DFT results

## BiAlAsO$_{6}$ (space group No. 163)
r2SCAN results
ε″ (interband, 0.5 eV): 0.03
ε″ (interband, 0.75 eV): 0.00
ε″ (interband, 1 eV): 0.09
ε″ (interband, 1.25 eV): 0.92
ε″ (interband, 1.5 eV): 1.6
ε″ (interband, 2 eV): 1.4

## CePdAl (space group No. 189)
r2SCAN results
ε″ (interband, 3 eV): 11
ε″ (interband, 5 eV): 9.4

## K$_{2}$BaHgAs$_{2}$ (space group No. 26)
r2SCAN+rVV10 results
ε″ (interband, 0.5 eV): 1.4
ε″ (interband, 0.75 eV): 1.8
ε″ (interband, 1 eV): 2.5
ε″ (interband, 1.25 eV): 3.7
ε″ (interband, 1.5 eV): 5.1
ε″ (interband, 2 eV): 11

## Mo$_{5}$Al (space group No. 12)
r2SCAN results
ε″ (interband, 0.5 eV): 81
ε″ (interband, 0.75 eV): 60
ε″ (interband, 1 eV): 58
ε″ (interband, 1.25 eV): 51
ε″ (interband, 1.5 eV): 41
ε″ (interband, 2 eV): 35

## BiInSn$_{2}$Te$_{4}$ (space group No. 119)
r2SCAN+rVV10 results
ε″ (interband, 0.5 eV): 92
ε″ (interband, 0.75 eV): 66
ε″ (interband, 1 eV): 54
ε″ (interband, 1.25 eV): 52
ε″ (interband, 1.5 eV): 45
ε″ (interband, 2 eV): 31

## ScNiBC (space group No. 129)
r2SCAN results
ε″ (interband, 3 eV): 12
ε″ (interband, 5 eV): 7.6

## Y$_{2}$Ni$_{3}$AgSi$_{4}$ (space group No. 115)
r2SCAN results
ε″ (interband, 3 eV): 12
ε″ (interband, 5 eV): 8.8

## Mg$_{16}$ZnAl$_{12}$ (space group No. 217)
r2SCAN results
ε″ (interband, 0.5 eV): 141
ε″ (interband, 0.75 eV): 117
ε″ (interband, 1 eV): 100
ε″ (interband, 1.25 eV): 79
ε″ (interband, 1.5 eV): 58
ε″ (interband, 2 eV): 25

## LaB$_{2}$C (space group No. 166)
r2SCAN results
ε″ (interband, 0.5 eV): 19
ε″ (interband, 0.75 eV): 18
ε″ (interband, 1 eV): 11
ε″ (interband, 1.25 eV): 9.9
ε″ (interband, 1.5 eV): 11
ε″ (interband, 2 eV): 11

## Mg$_{3}$Pd$_{2}$Ag$_{2}$ (space group No. 12)
r2SCAN results
ε″ (interband, 3 eV): 5.3
ε″ (interband, 5 eV): 3.5

## CaIn$_{2}$Sb$_{2}$ (space group No. 194)
r2SCAN+rVV10 results
ε″ (interband, 3 eV): 25
ε″ (interband, 5 eV): 7.8

## Zr$_{3}$Cu (space group No. 44)
r2SCAN results
ε″ (interband, 0.5 eV): 78
ε″ (interband, 0.75 eV): 63
ε″ (interband, 1 eV): 52
ε″ (interband, 1.25 eV): 39
ε″ (interband, 1.5 eV): 34
ε″ (interband, 2 eV): 22

## Nb6IrPt (space group Pm-3)
r2SCAN results
ε″ (interband, 0.5 eV): 131
ε″ (interband, 0.75 eV): 81
ε″ (interband, 1 eV): 63
ε″ (interband, 1.25 eV): 50
ε″ (interband, 1.5 eV): 47
ε″ (interband, 2 eV): 37

## Ni$_{2}$ZnGa (space group No. 123)
r2SCAN results
ε″ (interband, 0.5 eV): 25
ε″ (interband, 0.75 eV): 14
ε″ (interband, 1 eV): 10
ε″ (interband, 1.25 eV): 11
ε″ (interband, 1.5 eV): 13
ε″ (interband, 2 eV): 11

## SmIrSi$_{3}$ (space group No. 107)
r2SCAN results
ε″ (interband, 3 eV): 18
ε″ (interband, 5 eV): 8.4

## La2RuAuN (space group P4/mmm)
r2SCAN results
ε″ (interband, 0.5 eV): 57
ε″ (interband, 0.75 eV): 23
ε″ (interband, 1 eV): 21
ε″ (interband, 1.25 eV): 23
ε″ (interband, 1.5 eV): 24
ε″ (interband, 2 eV): 18